DFT results

compound	symmetry	case	method	remark	result
GaP	F-43m	Ti migration by the vacancy mechanism, zinc-blende, on Ga's site, paired with a vacancy of Ga, charge -2	r²SCAN	-	migration barrier in all three dimensions 1.96 eV; max. ETS over solute jumps 0.72 eV
zinc-blende ZnS	-	Au_i diffusion, 1+ charge state	CCSD(T) embedded in RPA+	this method missed its lab check	migration energy for three-dimensional diffusion 0.65 eV